Simulation summary

The Sn solute atom at the (111) surface of Rh [Fm-3m] (referenced to tin replacing a surface-layer rhodium atom in the middle of the terrace, one solute per 8.0 Å of step, on unreconstructed vicinal (332) with terraces of width 12.3 Å and close-packed B steps exposing triangular microfacets) was studied in RPBE on rescaled PBEsol geometries (remark: not checked against measurements), where its site energy (in place of a step-edge Rh atom) equals -0.34 eV, its site energy (in place of a top-layer Rh atom at the step's foot) equals 0.76 eV, its site energy (attached to the step as an adatom, with the extra Rh atom at the bulk's energy) equals -0.12 eV and its site energy (as an adatom on the terrace, with the extra Rh atom at the bulk's energy) equals 0.48 eV.
F-doped 2H-MoS₂ (P63/mmc) with 1% of S sites substituted (3.7×10²⁰ cm⁻³) (bulk layered host, neutral dopants in periodic supercell geometry, lattice held at undoped r2SCAN+rVV10 values, site sym. m, w/o SOC) was studied in TASK on r²SCAN+rVV10 geometries (remark: not checked against measurements; another form is close in energy, and other methods may prefer it), where its shift of the valence band edge on doping (aligned at the host's cores) equals -0.006 eV, its spectral weight kept by the valence band edge equals 99 %, its share of the valence band edge on F equals 0.1 % and its spin splitting of the valence band edge (minority minus majority) equals 0.011 eV.
The reaction HCl(g) → HCl(surface, split or whole) on diamond(100)-(2×1) with one H per dimer atom, HCl coverage 1.0 nm⁻² (lateral cell area of 1.01 nm²) was studied in rev-vdW-DF2//r²SCAN+rVV10 (remark: r2SCAN+rVV10 missed its lab check on metals; a rebuilt layer, which a real surface needn't reach), where its mean reaction energy (from zero up to this coverage) equals 1.02 eV.
Within DFT (r2SCAN), nitrogen diffusing interstitially in Si2 W1 [I4/mmm] (at the top of the highest barrier on the 3D diffusion pathway, 3 Si neighboring N) is found to have a vibrational energy ħω of N in the fixed host (lower of two modes across the path) of 42 meV and a vibrational energy ħω of N in the fixed host (higher of two modes across the path) of 99 meV.
Within r²SCAN on r²SCAN+rVV10 geometries, one Ar atom in non-crystalline HfAl₂O₅ (at one cell's bottleneck, in a ring of 4 Al, 1 Hf and 5 O atoms, centred 0.97 Å from the nearest atom of the undisturbed glass, closest contact Ar to Al 2.41 Å) (remark: not checked against measurements; a learned potential made the glass; bonds of the glass change; a lower path may be missing) is found to have a barrier to permeation (highest point of the easiest path through the glass, relative to the free gas) of 5.57 eV and a barrier to diffusion (highest point of the easiest path through the glass, relative to the lowest site) of 4.10 eV.
an isolated Mn adatom on strained Al(111) (in-plane εxx = εyy = −1.5%) was studied in r²SCAN+rVV10 (remark: this method missed its lab check on metal adatoms), where its adsorption energy from the free atom (negative if bound) equals -2.092 eV.
Within LC-ωPBE-D3(BJ)/SMD//B3LYP-D4, the aqueous oxidation of the Si-B bond of SiF3-BH3⁻ (a cluster model of boron-doped silicon) by peracetic acid (3 extra explicit H2O, [etchant] = 1 M, multistep oxidation pathway) (remark: this method missed its lab check) is found to have a Gibbs energy of the reactant complex relative to the separated reactants (25 °C) of 28.7 kJ/mol, a Gibbs energy of the intermediate relative to the separated reactants (adduct, 25 °C) of 98.0 kJ/mol, a Gibbs energy of the second transition state relative to the separated reactants (B-O forms, Si-B breaks, O-O breaks and H transfer, 25 °C) of 131.0 kJ/mol and a Gibbs energy of the product complex relative to the separated reactants (25 °C) of -425.4 kJ/mol.
Within hybrid DFT (HSE06), the Os_Ge defect in argutite (GeO₂) (charge +1, spin 3/2, about D2h symmetry, nucleus: O with 3 Ge at 1.88 to 1.91 Å, 3.45 Å from the atom with the most spin, mean of 4 alike) (remark: the ground state is unsure) is found to have a principal ¹⁷O hyperfine value (smallest in size) of -2.14 MHz, a principal ¹⁷O hyperfine value (middle in size) of -2.33 MHz, a principal ¹⁷O hyperfine value (largest in size) of -3.78 MHz and a core-polarization part of the isotropic ¹⁷O hyperfine coupling of 0.45 MHz.
the gas-phase ZrHCl₃···AlH₃ adduct formed prior to ligand exchange to ZrH₂Cl₂ and AlH₂Cl (spin singlet) was studied in PW6B95-D3(BJ)//ωB97X-D3(BJ) (remark: not checked against measurements), where its enthalpy at 298 K relative to the separated reactants equals -165.5 kJ/mol.
An O atom (neighbours Ga at 1.80 Å (which has 4 O), Zn at 1.90 Å (4 O), Zn at 1.93 Å (4 O)) in non-crystalline In–Ga–Zn oxide with [In]:[Ga]:[Zn] = 1:2:1 (undefected host, quenched structure no. 6, broadening width 1 eV, energies corrected to reproduce the experimental peak in ZnO) was studied in LAK with a full core hole on r²SCAN geometries (remark: not checked against measurements; a learned potential made the glass), where its peak cross-section of the O K-edge absorption (1st of 2 peaks) equals 1.22 Mb and its peak cross-section of the O K-edge absorption (2nd of 2 peaks) equals 0.89 Mb.
Within DFT (r2SCAN), near-interface oxygen vacancy in a-La₂O₃/a-HfO₂ (z = 0.4 Å into a-La₂O₃ (z = 0 at interface 2), bonding neighbors: 1 Hf, 3 La, EF = 0 at the a-La₂O₃ VBM, O₂ molecules as chemical potential reference) (remark: one site in one model; the defect moves or rebonds away from this site; a lower structure may be missing; not checked against measurements) is found to have a formation energy (charge +2) of 0.95 eV.
the reaction H₂O₂ + Si(OH)₃(SbH₂) → H₂O + Si(OH)₃(OSbH₂) in aqueous solution (un-ionized molecules at 1 M in pure water, without explicit solvation) was studied in LC-ωPBE-D3(BJ)/SMD//B3LYP-D4 (remark: checked against only a few measurements), where its Gibbs energy of reaction at 25 °C equals -429.1 kJ/mol.
Within DFT (r2SCAN), In on Si's site next to Te on Si's site in diamond cubic Si [Fd-3m] (net spin 0 μB at charge +1 and 1 μB at charge 0) (remark: depends on the cell's size; such values missed their lab check) is found to have an emission width at 0 K (hole capture at charge 0) of 0.05 eV.
Within B3LYP-D4/C-PCM with no outer waters, the [TeF₄(H₂O)] species in an aqueous medium (dist. sq. pyramidal, mult. = 1) is found to have a highest harmonic wavenumber of 3779 cm-1.
The Cd_Rh defect in Rh1 Si1 [Pnma] was studied in DFT (r2SCAN) (remark: not checked against measurements), where its solution energy (against bulk Cd and bulk Rh) equals 2.85 eV.
Within RPBE ΔSCF on r²SCAN+rVV10 geometries, a surface Ta atom (bonded to 5 N and H, and to C of the adsorbate; 0.6 Å below the adsorbate-free surface's top heavy atom) beside intact adsorbed GaEt3 on distorted, bare (100) slab of cubic TaN (adsorbed at a surface density of 0.65 × 10¹⁴ per cm²) (remark: its lab check passed, but had no case like this; the thin slab distorts; the surface is metastable, as it has a lower form; the slab is probably too thin, so it may be 0.4 eV off) is found to have a core-level Ta 4f7/2 binding-energy shift (relative to the substrate's own line) of -0.11 eV.
Within PBEsol ΔSCF on r²SCAN+rVV10 geometries, a surface O atom (bonded to 3 Ru, and to Hf of the adsorbate; 0.1 Å above the adsorbate-free surface's top heavy atom) beside intact adsorbed Hf(OtBu)4 on Ru(0001) surface with a 1/4 ML p(2×2) oxygen adlayer in hcp hollow sites (adsorbed at a surface density of 0.57 × 10¹⁴ per cm²) (remark: its lab check passed, but had no case like this; a bond of the surface opens) is found to have a core-level O 1s binding energy (from the Fermi level, calibrated to one measured line) of 530.86 eV.
Within r²SCAN-D4/SMD//B3LYP-D4, the aqueous oxidation of the Si-H bond of Si-H at a corner of a ten-atom cage cut from silicon and capped with H, as on a (111) face (a cluster model of silicon) by H2O2 with HF (3 extra waters included explicitly, relative to the preassociated etchant at 1 M, single-step oxidation path) (remark: this method missed its lab check) is found to have a Gibbs energy of the reactant complex relative to the separated reactants (25 °C) of 28.0 kJ/mol, a Gibbs energy of the transition state relative to the separated reactants (Si-O forms, H-O forms, Si-H breaks, O-O breaks and 4 H transfers, 25 °C) of 103.0 kJ/mol and a Gibbs energy of the product complex relative to the separated reactants (25 °C) of -384.9 kJ/mol.
Within DFT (PBEsol), the band of the rock of CH3 bonded to Si (the highest in wavenumber of 3 such; 3 modes per cell) at the reacting site after the step N-H* + SiMe3(NMe2) → N-SiMe3* + HNMe2 on β-phase Si₃N₄ (10-10) surface with areal densities of 4.5 NH₂/nm² and 4.5 NH/nm² (lateral cell size 1.3 nm²) (remark: not checked against measurements; the product may have lower forms) is found to have an infrared intensity (per cell, field normal to the surface) of 57 km/mol.
Within r²SCAN+rVV10, the band of the symmetric N-H stretch of weakly hydrogen-bonded NH2 bonded to Al (6 modes per cell) at the reacting site before the step N-H* + HfCl4 → N-HfCl3* + HCl on AlN(10-10) slab with a single H adsorbed on every top-layer N and a single NH₂ on every top-layer Al (lateral cell size 0.9 nm²) (remark: not checked against measurements) is found to have an infrared intensity (per cell, field normal to the surface) of 1.6 km/mol.
Within DFT (r2SCAN), an O atom (bonded to 2 In and 2 Zn at 2.02 to 2.19 Å) in amorphous indium-zinc oxide (2:1 In:Zn) (no defects, quench #6) (remark: such values missed their lab check; a learned potential made the glass) is found to have a quadrupole coupling C_Q of ¹⁷O of -1.53 MHz and a field-gradient asymmetry η of 0.88.
Within harmonic transition-state theory on r²SCAN+rVV10//rev-vdW-DF2, Ni(CH₂CHCH₂)₂(a) → Ni(CH₂CHCH₂)(CH₂CHCH)(a) + H(a) on the Al-terminated (100) face of NiAl (remark: the same calculation in rev-vdW-DF2 missed its lab check on barriers) is found to have a log10 of the forward rate constant in s⁻¹ (200 °C) of 6.8, a log10 of the forward rate constant in s⁻¹ (300 °C) of 8.0, a log10 of the forward rate constant in s⁻¹ (400 °C) of 8.8, a log10 of the backward rate constant in s⁻¹ (300 °C, per site at unit coverages) of 0.0 and a log10 of the reaction probability per collision from the gas (300 °C) of 0.0.
An O atom (bonded to 4 Zn; 2.97 Å from the defect) at an O vacancy (charge +2; the missing O was bonded to 4 Zn; nearest metals Zn at 1.9 Å, Zn at 2.2 Å, Zn at 2.5 Å, Zn at 2.5 Å and Zn at 3.3 Å) in amorphous indium-zinc oxide (1:5 In:Zn) was studied in LAK on r²SCAN geometries (remark: such values missed their lab check; a learned potential made the glass), where its quadrupole coupling C_Q of ¹⁷O equals -2.24 MHz.
Within DFT (r2SCAN), a Zn atom (bonded to 5 O; 3.72 Å from the defect) at an O vacancy holding two H (charge +2; as one H on metal and a hydroxyl; the missing O was bonded to 1 Ga and 3 Zn; nearest metals Ga at 1.7 Å, Zn at 2.3 Å, Zn at 2.8 Å, Zn at 3.0 Å and Zn at 3.4 Å) in amorphous gallium-zinc oxide (1:2 Ga:Zn) (remark: not checked against measurements; a learned potential made the glass; without the cell's charged background, about 0.2 eV higher per unit of positive charge; with the core hole its sign may differ) is found to have an initial-state Zn 1s binding-energy shift (relative to its element's mean in the defect-free film) of -0.48 eV and an initial-state Zn 1s binding-energy shift (relative to the same atom without the defect) of 0.00 eV.
Within LAK on r²SCAN geometries, an O atom (bonded to 3 Zn; 3.62 Å from the defect) at an O vacancy (charge 0; the missing O was bonded to 2 In and 1 Zn; nearest metals In at 1.7 Å, In at 2.2 Å, Zn at 2.4 Å, In at 3.0 Å and In at 3.1 Å) in non-crystalline In–Ga–Zn oxide with [In]:[Ga]:[Zn] = 2:1:3 (remark: such values missed their lab check; a learned potential made the glass) is found to have a quadrupole coupling C_Q of ¹⁷O of 4.72 MHz.
Ba-doped tetragonal (P42/nmc) ZrO₂ with Ba on 6.25% of cation sites and compensating vacancies on 3.12% of O sites (lattice-matched to the polar phase's (111) plane under 0% biaxial strain, own minimum-energy orientation, cation disorder from a single Zr₃₀Ba₂O₆₂ SQS) was studied in r²SCAN+rVV10 (remark: this method missed its lab check; the tetragonal cell is distorted, and is tetragonal only on average), where its energy relative to the polar Pca21 film equals -13.7 meV per formula unit.
a t-ZrO₂ (110) slab in vacuum (P42/nmc, 2 cation layers) (indices referred to a 3.6 × 3.6 × 5.2 Å cell, in-plane lattice parameters optimized, as-cut areas used, clean surfaces) was studied in r²SCAN on r²SCAN+rVV10 geometries (remark: not checked against measurements; the film left that phase as it relaxed, and what it became depends on the search), where its excess energy per surface area (mean of both faces, relative to the crystal) equals 0.726 J/m², its energy relative to the bulk monoclinic (P21/c) phase equals 678.9 meV per cation and its magnitude of the difference between its faces' vacuum levels equals 0.00 eV.
A Zn atom (bonded to 4 O at 1.87 to 1.99 Å) in non-crystalline In–Ga–Zn oxide with [In]:[Ga]:[Zn] = 1:3:6 (no defects, quench #8) was studied in DFT (r2SCAN) (remark: such values missed their lab check; a learned potential made the glass; the sign means little, as η is near 1), where its quadrupole coupling C_Q of ⁶⁷Zn equals 20.7 MHz and its field-gradient asymmetry η equals 0.94.
C_O-H complex near the a-Al₂O₃/a-InGa₃Zn₂O₈ interface (1.0 Å into the a-InGa₃Zn₂O₈ from interface 1) was studied in hybrid DFT (HSE06) (remark: one site in one model; a metastable level; the glass itself may hold the carrier; the passivant doesn't stay bonded at the defect; a nearby site is lower; a lower state of another sort isn't counted; includes a wider rearrangement of the stack; an unsure charge correction; this method missed its lab check), where its transition level above valence band of amorphous InGa3Zn2O8 (+4/+3) equals 2.65 eV.
Ag migration by the vacancy mechanism in NbN [P-6m2] (on Nb's site, paired with a vacancy of Nb) was studied in RPBE on r²SCAN geometries (remark: not checked against measurements; activation energies built on it missed their lab check), where its migration barrier (within the (001) plane) equals 2.56 eV, its upper bound on the migration barrier (in all three dimensions) equals 3.50 eV and its top of the highest hop in which the guest moves (above the lowest guest-vacancy pair) equals 1.36 eV.
Within HSE06 at r²SCAN's lattice, N on O's site next to Zn on Sn's site in rutile SnO2 [P42/mnm] (charge +3, C1 symmetry, local vibrational mode: the 2nd highest of 3, an asymmetric O-N-O stretch) (remark: its lab check passed, but had no case like this) is found to have a harmonic wavenumber of 1277 cm-1.
Within r²SCAN+rVV10, the etch step *Ga + *AsH2 + HF(g) → *Ga-F + AsH3(g) (HF turning AsH2 into AsH3, with its F going to Ga; once the site has reacted with 2 HF) on uncovered In₀.₅Ga₀.₅As (110) crystal face (periodic slab with a lateral area of 1.46 nm²) (remark: the alloy is an ordered stand-in; the saddle covers only a later part of the step) is found to have a Ga-F distance at the transition state (a bond that the reaction forms) of 1.93 Å, a As-H distance at the transition state (a bond that the reaction forms) of 1.74 Å, a F-H distance at the transition state (a bond that the reaction breaks) of 1.17 Å, a As-In distance at the transition state (a bond that the reaction breaks) of 2.65 Å, a As-Ga distance at the transition state (a bond that the reaction breaks) of 4.20 Å and a lower bound on the transition state's imaginary frequency of 200 cm-1.